Lu2Si2O7 (space group C2/m), S substituting for O (site 3 of 3), 1 in 28; HSE06; energy of substitution 4.10 eV
Ba$_{3}$SrCa$_{2}$ (space group P4/mmm), (110)-oriented surface, 13.2 Å slab; WC; γ$_{surf}$ 0.59 J m-2
Ba$_{2}$AgCu (space group R3m), neutral barium vacancy defect (v$_\text{Ba}$) (site 1 of 2), calculated in a cell of 28 atoms; r2SCAN; average displacement of first-nearest-neighbor atoms away from the defect site 0.016 angstrom; maximum host-atom displacement Δr$_{max}$ 0.074 angstrom
chalcopyrite CuGaS$_{2}$, substitutional palladium impurity at the copper site (Pd$_\text{Cu}$), 1/8 substitution; PBEsol (remark: doubtful); total magnetic moment per cell 0.148 Bohr magnetons; largest single-site spin moment (m$_{max}$) 0.059 Bohr magnetons